First-principles data

Within G0W0@r²SCAN+U, orthorhombic ZnFeF4 (space group Cmmm, no. 65) (start: r²SCAN+U) is found to have a band gap by G0W0 from r2SCAN+U of 4.10 eV, a least direct gap within one spin by G0W0 from r2SCAN+U of 4.48 eV, a splitting of the conduction edge between the spins by G0W0 from r2SCAN+U of 0.00 eV and a splitting of the valence edge between the spins by G0W0 from r2SCAN+U of 0.00 eV.